Simulation summary

## Im-3m Na(110) on P3121 IrGe4(10-11)
r²SCAN+rVV10 results
ideal work of separation (W_sep): 1.38 J/m2
minimum atom–atom distance between film and substrate: 2.82 Å
contact potential: -1.68 eV

## I-4 Ni3P(110) on Fd-3m Ge(100)
r²SCAN+rVV10 results
minimum atom–atom distance between film and substrate: 2.27 Å
potential step due to the interface dipole: 0.289 eV

## Al2O3(11−20) (corundum type)/Rh(111) interface
r²SCAN+rVV10 results
remark: this method failed a lab check: a work of adhesion's change between two substrates
separation work: 1.78 J/m2
work of adhesion (limited to the metal's work of cohesion): 1.78 J/m2
contact angle: 110 °

## GaAs(110) on top of BaSnO3(110), fit 4
r²SCAN+rVV10 results
ideal work of separation (W_sep): 1.08 J/m2
minimum atom–atom distance between film and substrate: 1.79 Å
potential step due to the interface dipole: -0.0309 eV

## TiSi2(010) [Cmcm] on top of ZnSb(100)
r²SCAN+rVV10 results
remark: this method failed a lab check: work of separation
ideal work of separation (W_sep): 1.69 J/m2

## Fm-3m Pt(100) on P4/mmm MnAl(001)
r²SCAN+rVV10 results
ideal work of separation (W_sep): 6.61 J/m2
minimum atom–atom distance between film and substrate: 2.56 Å
contact potential: 1.41 eV

## CuBS2(101) on top of tetragonal HfO2(001)
r²SCAN+rVV10 results
ideal work of separation (W_sep): 0.796 J/m2
minimum atom–atom distance between film and substrate: 1.95 Å
potential step due to the interface dipole: -0.108 eV

## tetragonal HfO2(001) on top of Ag2BaGeS4(001)
r²SCAN+rVV10 results
ideal work of separation (W_sep): 0.534 J/m2
minimum atom–atom distance between film and substrate: 2.55 Å
potential step due to the interface dipole: -0.0677 eV

## Fd-3m Bi2Sn2O7(110) on I-42d CuGaS2(110)
r²SCAN+rVV10 with HSE06 band edges results
barrier height for holes going from the film to the substrate: -1.92 eV
barrier height for electrons going from the substrate to the film: -0.594 eV

## P-4m2 AlInP2(100) [zincblende (110)] on Cm AlGa3N4(010) [wurtzite (11-20)]
r²SCAN+rVV10 results
ideal work of separation (W_sep): 1.58 J/m2
minimum atom–atom distance between film and substrate: 1.80 Å
potential step due to the interface dipole: 0.624 eV

## GeO2(101) (rutile type)/Fe(110) interface
r²SCAN+rVV10 with HSE06 band edges results
n-type SBH: 0.511 eV

## PdCoO2(01-15) on top of In2O3(100)
r²SCAN+rVV10 results
minimum atom–atom distance between film and substrate: 1.91 Å